Computed values

[DFT-PBEsol] Sc₃Pd₂Zn₃Si (P-62m, No. 189): min. optical phonon freq. at Γ (imag. as negative) = 107.3 cm⁻¹, 300 K lattice-scattering resistivity in the basal plane = 39.86 μΩ-cm, c-axis resistivity due to electron-phonon scattering at 300 K = 16.22 μΩ-cm, λep = 0.466, 300 K electron mean free path = 5.463 nm
[DFT (r2SCAN)] GeHfN₂O (Cm, No. 8): min. optical phonon freq. at Γ (imag. as negative) = 88.75 cm⁻¹, Tr(κL)/3 at 300 K = 9.676 W/m-K, lattice thermal conductivity (κxx + κyy + κzz)/3 at 300 K with one isotope per element = 9.738 W/m-K
[MACE-MPA-0 (machine-learned potential)] hexagonal WSi₂, uniaxial strain ε = +0.5% along [1-100]: min. optical phonon freq. at Γ (imag. as negative) = 119.8 cm⁻¹
[DFT-PBEsol] InGeGaTe₃ (I4mm, No. 107): min. optical phonon freq. at Γ (imag. as negative) = 19.75 cm⁻¹